FeCuAsO6 [No. 15] by r2SCAN+U → average QTAIM charge of Cu 1.37 e, average QTAIM charge of Fe 1.99 e, average QTAIM charge of As 2.89 e, average QTAIM charge of O -1.04 e
Pd4S [No. 114] by r²SCAN → absorption cross section per particle volume (C_abs/V) for a small sphere immersed in water, 400 to 700 nm 16 μm²/μm³, absorption cross section per particle volume (C_abs/V) for a small sphere immersed in water, 700 to 1350 nm 6.0 μm²/μm³
ScNi2Ir [P4/mmm] by r²SCAN → wavelength of the reflectance dip 670 nm, reflectivity at the dip 55 %
PtIr2Rh8 [No. 12] by r²SCAN → absorption cross section per particle volume (C_abs/V) for a small sphere immersed in water, 400 to 700 nm 6.4 μm²/μm³, absorption cross section per particle volume (C_abs/V) for a small sphere immersed in water, 700 to 1350 nm 1.5 μm²/μm³
FeGe2 [P42/mnm] by r²SCAN → volume dependence of the magnetic moment, ∂ln m/∂ln V 9.15, hydrostatic bulk modulus 98.7 GPa
TaNaO2 [No. 194] by r²SCAN → CBM effective mass 1.30 mₑ
PbLaFe2O6 [Imm2] by r2SCAN+U → per-atom electron population of the occupied La(4f) states 0.2, barycentre of the filled part of the La 4f band referenced to the Fermi energy -2.65 eV, per-atom electron population of the occupied Fe(3d) states 5.6, barycentre of the filled part of the Fe 3d band referenced to the Fermi energy -6.42 eV, per-atom electron population of the occupied O(2p) states 5.0, barycentre of the filled part of the O 2p band referenced to the Fermi energy -3.08 eV
Pd3FeTi4 [No. 123] by r²SCAN → volume dependence of the magnetic moment, ∂ln m/∂ln V 3.16, hydrostatic bulk modulus 150 GPa